Calculated properties

Compound  Symmetry  Case  Functional  Remark  Result  measured
Ti2P4Se  P-6m2  -  PBEsol  -  density of states N(E) averaged over approximately EF ± 0.2 eV 0.604 states/eV per atom  -
NiRu  P4/mmm  -  LDA (VWN)  -  density of states N(E) averaged over approximately EF ± 0.2 eV 1.305 states/eV per atom; avg. Fermi velocity vF 3.902 10⁵ m/s  -
Ni4GeSi3  Pm  +1.12% [001]/[100] shear strain  r2SCAN  -  density of states N(E) averaged over approximately EF ± 0.2 eV 0.281 states/eV per atom  -
TaTi4C5  I4/mmm  +0.8% biaxial strain in the (100) plane  r2SCAN  -  density of states N(E) averaged over approximately EF ± 0.2 eV 0.202 states/eV per atom  -
Co3Ti2Si4  P-3m1  on the lattice of Co3V2Si4  PBEsol  -  density of states N(E) averaged over approximately EF ± 0.2 eV 0.684 states/eV per atom  -
AlPt3  Pm-3m  on the lattice of FePt3  optB88-vdW  -  density of states N(E) averaged over approximately EF ± 0.2 eV 0.716 states/eV per atom; avg. Fermi velocity vF 3.898 10⁵ m/s  -
GaBNSb  R3m  at p = 12 GPa  LAK  -  density of states N(E) averaged over approximately EF ± 0.2 eV 0.095 states/eV per atom  -
A15 vanadium-gallium  -  -  SCAN  -  density of states N(E) averaged over approximately EF ± 0.2 eV 1.212 states/eV per atom; spin polarisation near the Fermi level -41.02 %; max. atomic spin moment ms 0.484 μ_B  -
mercury(II) hexafluorosilicate  P4/mmm  -  r²SCAN+D3(BJ)  -  density of states N(E) averaged over approximately EF ± 0.2 eV 0.084 states/eV per atom  -
MoFeCo3Cu3  P-4m2  -  LDA  -  density of states N(E) averaged over approximately EF ± 0.2 eV 1.009 states/eV per atom; spin polarisation near the Fermi level -39.24 %; max. atomic spin moment ms 2.660 μ_B  -
Ni3PdSi4  Pm  under uniaxial strain of +2.4% in the [010] direction  LDA  -  density of states N(E) averaged over approximately EF ± 0.2 eV 0.267 states/eV per atom  -
omega-molybdenum  -  -  PBEsol  -  density of states N(E) averaged over approximately EF ± 0.2 eV 1.300 states/eV per atom; avg. Fermi velocity vF 4.216 10⁵ m/s  -
MnRuPtCo  P4mm  -  PBEsol  not the ground state  density of states N(E) averaged over approximately EF ± 0.2 eV 1.124 states/eV per atom; avg. Fermi velocity vF 2.637 10⁵ m/s; spin polarisation near the Fermi level 10.38 %; max. atomic spin moment ms 3.293 μ_B  -
FeB-type titanium monosilicide  Pnma  uniaxially strained by +2% along [001], zero transverse strain  r2SCAN  -  density of states N(E) averaged over approximately EF ± 0.2 eV 0.293 states/eV per atom; elastic strain energy 5.462 meV per atom; uniaxial normal stress (compression negative) 6.054 GPa  -
RuSi2  Fm-3m  on the lattice of CoSi2  PBE  -  density of states N(E) averaged over approximately EF ± 0.2 eV 0.596 states/eV per atom; avg. Fermi velocity vF 6.583 10⁵ m/s  -
aluminum  -  -  PBE  -  density of states N(E) averaged over approximately EF ± 0.2 eV 0.403 states/eV per atom; Hill shear modulus 28.21 GPa; Hill Young's modulus EH 75.68 GPa; isotropic Poisson ratio (VRH) 0.342; isotropic aggregate VP 6.552 km/s; aggregate shear-wave velocity VS 3.215 km/s  shear modulus 26 GPa (bulk), Young's modulus 70.3 GPa (293 K), Poisson's ratio 0.33 (fcc), longitudinal speed of sound 6.32 km/s (at 5 MHz), transverse speed of sound 3111 m/s (293 K)
GeSiCSn  Pmm2  -  PBE  -  density of states N(E) averaged over approximately EF ± 0.2 eV 0.316 states/eV per atom; avg. Fermi velocity vF 7.667 10⁵ m/s  -
Pd  Fm-3m  -  r2SCAN  -  density of states N(E) averaged over approximately EF ± 0.2 eV 2.045 states/eV per atom; avg. Fermi velocity vF 2.923 10⁵ m/s; Hill shear modulus 40.33 GPa; Hill Young's modulus EH 112.8 GPa; elastic stiffness coefficient c11 213.0 GPa; elastic stiffness coefficient c12 170.5 GPa  shear modulus 43.5 GPa (fcc), Young's modulus 115 GPa, C11 234.1 GPa (fcc, 0 K), C12 176.04 GPa (single crystal, 300 K)
Lu2Sc2Si3  P-6m2  at p = 8 GPa  PW91  -  density of states N(E) averaged over approximately EF ± 0.2 eV 0.623 states/eV per atom  -
LaAg2In  Fm-3m  +3% equibiaxial strain in (110)  PBEsol  -  density of states N(E) averaged over approximately EF ± 0.2 eV 0.417 states/eV per atom; avg. Fermi velocity vF 5.690 10⁵ m/s; elastic strain energy 11.27 meV per atom; mean in-plane normal stress in the tension-positive convention 2.520 GPa  -
MoReS4  Pm  uniaxially strained by +1% along [100], zero transverse strain  PW91  -  density of states N(E) averaged over approximately EF ± 0.2 eV 0.531 states/eV per atom  -
B2 NiAl  Pm-3m  at 5 GPa  SCAN  -  density of states N(E) averaged over approximately EF ± 0.2 eV 0.389 states/eV per atom; avg. Fermi velocity vF 7.649 10⁵ m/s  -
Nb3Mo3Al2  Pmm2  +1.6% uniaxial strain along [100], other dimensions held  PBEsol  -  density of states N(E) averaged over approximately EF ± 0.2 eV 0.927 states/eV per atom; elastic strain energy 3.975 meV per atom; uniaxial normal stress (compression negative) 5.280 GPa  -
Zr5C2N3  R-3m  -  PBEsol  doubtful  density of states N(E) averaged over approximately EF ± 0.2 eV 0.250 states/eV per atom  -
MnCoPd3Ni3  P-4m2  -  r2SCAN  -  density of states N(E) averaged over approximately EF ± 0.2 eV 0.863 states/eV per atom; spin polarisation near the Fermi level -69.34 %; max. atomic spin moment ms 4.056 μ_B  -
AuBi3  P4/mmm  -  r²SCAN+D3(BJ)  -  density of states N(E) averaged over approximately EF ± 0.2 eV 0.441 states/eV per atom; avg. Fermi velocity vF 11.45 10⁵ m/s  -
ruthenium  -  +3% equibiaxial strain in (10-10)  PBEsol  -  density of states N(E) averaged over approximately EF ± 0.2 eV 0.843 states/eV per atom; avg. Fermi velocity vF 6.432 10⁵ m/s; elastic strain energy 49.94 meV per atom; mean in-plane normal stress in the tension-positive convention 19.00 GPa  -
Heusler Co2MnSi  Fm-3m  -  PBEsol  -  density of states N(E) averaged over approximately EF ± 0.2 eV 0.300 states/eV per atom; avg. Fermi velocity vF 5.189 10⁵ m/s; spin polarisation near the Fermi level 97.04 %; max. atomic spin moment ms 2.932 μ_B  ordered moment 3.6 μB (L21, for Mn)
Li2MnCoP2  P-4m2  +0.5% equibiaxial strain in (001)  PBEsol  -  density of states N(E) averaged over approximately EF ± 0.2 eV 0.534 states/eV per atom; elastic strain energy 0.390 meV per atom; mean in-plane normal stress in the tension-positive convention 1.001 GPa  -
NbMoN2  P-3m1  under uniaxial strain of -3% in the [0001] direction  PBEsol  -  density of states N(E) averaged over approximately EF ± 0.2 eV 0.396 states/eV per atom  -
HfTaSi  Ima2  -  PBE  -  density of states N(E) averaged over approximately EF ± 0.2 eV 0.533 states/eV per atom  -
HfTaN2  P-6m2  at p = 4 GPa  PW91  -  density of states N(E) averaged over approximately EF ± 0.2 eV 0.317 states/eV per atom; avg. Fermi velocity vF 4.976 10⁵ m/s  -